FePSe (P21/c)
functional: r2SCAN
mean atoms-in-molecules (AIM) charge on Fe: 0.47 e
mean atoms-in-molecules (AIM) charge on P: -0.13 e
mean atoms-in-molecules (AIM) charge on Se: -0.34 e

Ir3RuNi3 (P63/m)
functional: r2SCAN
unscreened plasma frequency: 3.10 eV
vF,rms: 1.97 ×10⁵ m/s
λ × ρ0: 11.6 ×10⁻¹⁶ Ω m²
lowest Drude plasma frequency: 2.60 eV
maximum Drude plasma frequency: 3.92 eV
figure of merit ρλ along the optimal transport axis: 7.78 ×10⁻¹⁶ Ω m²

Tutton's salt Cs2Mn(SO4)2·6H2O
functional: r²SCAN+U
C11: 38.5 GPa
C12: 19.1 GPa
C13: 22.4 GPa
C22: 41.5 GPa
C23: 14.5 GPa
C33: 38.9 GPa

NaBr·2H2O (P21/c)
functional: r²SCAN+rVV10
modulus of rigidity: 6.5 GPa
Young modulus: 17.7 GPa
Poisson ratio (ν): 0.35
volumetric mass density: 2.29 g cm⁻³
modulus of hydrostatic compression: 19.9 GPa
AU: 0.74
lab value: density = 2180 kg/m³ (298 K)

BaSrLaNbO6 (P222)
functional: r2SCAN
r²SCAN bandgap excluding SOC: 3.66 eV

NiCo3 (I4/mmm)
functional: r2SCAN
normalized volume derivative of the magnetic moment, (V/M)(dM/dV): 0.44
modulus of hydrostatic compression: 218 GPa

MgCuK2Br5 (Cmc21)
functional: r²SCAN+rVV10
conduction-band density-of-states effective mass: 0.33 m_e
effective conduction band density of states (300 K): 4.8e+18 per cm³
energy distance from the lowest conduction band to the next: 0.89 eV
hole mass: 3.1 m_e
hole DOS effective mass: 4.7 m_e
effective density of states for holes at room temperature: 2.6e+20 per cm³

CuH10C10P2O2I (C2)
functional: r²SCAN+rVV10
K/μ: 2.64
longitudinal speed of sound: 2.89 km/s
transverse speed of sound: 1.45 km/s
average sound speed v_avg: 1.63 km/s
θ_Debye: 211 K
κ_min: 0.61 W/(m K)

PtSr2P (P21/m)
functional: r²SCAN+rVV10
average volume per atom: 26 Å³ per atom

Pb2HF5 (Cmcm)
functional: r²SCAN+rVV10
in-plane electron mass: 0.72 m_e
conduction-band density-of-states effective mass: 1.0 m_e
effective conduction band density of states (300 K): 2.6e+19 per cm³
energy distance from the lowest conduction band to the next: 0.79 eV
hole mass: 1.8 m_e
mh* (∥ layers): 1.4 m_e

AuNi6Y12 (Im-3)
functional: r2SCAN
C11: 83.9 GPa
C12: 45.0 GPa
C44: 20.1 GPa

K4(O2)F6 (P-1)
functional: r2SCAN
conduction-band effective mass along a: 7.5 m_e
effective mass of electrons at an angle of 3° to the crystallographic c axis: 36 m_e

NiCo2 (Pnma)
functional: r2SCAN
per-atom electron population of the occupied Co(3d) states: 7.7
occupied Co 3d band center relative to the Fermi level: -2.97 eV
per-atom electron population of the occupied Ni(3d) states: 8.8
occupied Ni 3d band center relative to the Fermi level: -2.33 eV

ZnCdMg2O4 (I-42m)
functional: r²SCAN + spin-orbit coupling
spin-orbit-induced spin splitting in the valence band: 0.00 meV
conduction band spin-splitting energy: 0.00 meV

Gd2HfN3 (P-3m1)
functional: r2SCAN
ε2^inter(0.5 eV): 43
ε2^inter(0.75 eV): 15
ε2^inter(1 eV): 4.6
ε2^inter(1.25 eV): 2.2
ε2^inter(1.5 eV): 1.3
ε2^inter(2 eV): 0.84

C12H10CuN2O6 (Cc)
functional: r²SCAN+rVV10
H–O nearest-neighbor distance: 0.97 Å
H–C nearest-neighbor distance: 1.08 Å
C–O nearest-neighbor distance: 1.23 Å
N–C nearest-neighbor distance: 1.35 Å
nearest-neighbour spacing d(C–C): 1.38 Å
N–Cu nearest-neighbor distance: 1.96 Å